* CaBiO3(010) surface (P21/c), 6.0 Å thick film: r2SCAN+D3(BJ) ionization potential 5.8 eV
* ordered ReS1.5Se0.5 (P-1), two-dimensional structure, layer number N = 1: N12-SX ionization potential 6.0 eV
* Ba2SbSnP(100) surface (P21/m), 22.1 Å thick film: DFT (PBEsol) ionization potential 2.9 eV
* molybdenum ditelluride (MoTe2) (P63mc), two-dimensional structure, 3-layer: r2SCAN meta-GGA (remark: doubtful) ionization potential 4.9 eV [expt.: MoTe2 (P63/mmc): ionisation energy = 4.9 eV ((0001) face, photoemission)]
* NaLiZnSe2(001) surface (C2/m), 7.9 Å thick film: DFT (PBEsol) ionization potential 4.5 eV
* Ge2Bi2Se5 (Cm), (010) surface, 5.7 Å film: r2SCAN meta-GGA ionization potential 4.9 eV
* Cs2TiClBr5(100) surface (I4mm), 11.2 Å thick film: HISS+SOC ionization potential 7.5 eV
* aluminum nitride (AlN) (P42/mnm), (110) surface plane, 16.8 Å thick film: AM05 ionization potential 5.6 eV [expt.: AlN (P63mc): ionisation energy = 9.5 eV (air-exposed epitaxial film, unchanged after sputter and anneal, synchrotron ARUPS)]